[HSE] pyroxene-type BiGaO₃: birefringence at 193 nm on HSE06's bands = 0.449, refractive index at 193 nm on HSE06's bands = 2.56
[HSE] double perovskite Ba₂NiMoO₆ in Fm-3m: birefringence at 193 nm on HSE06's bands = 0.021, refractive index at 193 nm on HSE06's bands = 1.30
[HSE] Ruddlesden–Popper Sr3Ti2O7 in I4/mmm: birefringence at 193 nm on HSE06's bands = 0.186, refractive index at 193 nm on HSE06's bands = 2.19
[HSE] rhombohedral Ba₃SeO₆ in R-3: birefringence at 193 nm on HSE06's bands = 0.083, refractive index at 193 nm on HSE06's bands = 2.33
[HSE] cubic Pb₇SnTe₈ in Fm-3m: birefringence at 193 nm on HSE06's bands = 0.000, refractive index at 193 nm on HSE06's bands = 1.31
[HSE] β-NaGaO₂: birefringence at 193 nm on HSE06's bands = 0.039, refractive index at 193 nm on HSE06's bands = 1.83
[HSE] monoclinic Cs₂TaCl₄F₂ in C2/m: birefringence at 193 nm on HSE06's bands = 0.124, refractive index at 193 nm on HSE06's bands = 1.95